Calculated properties

GFN1-xTB (tight binding) run on rutile titania finished: lowest optical phonon at the zone centre (negative if imaginary) = -175.9 cm⁻¹
PBE run on ZnGeN2 (zinc germanium dinitride) (P2_1/c, no. 14), -1% [100] uniaxial strain finished: hole mass (harmonic mean over directions) = 0.610 m_e, energy relative to the unstrained cell = 0.728 meV/atom, uniaxial stress, positive in tension = -1.776 GPa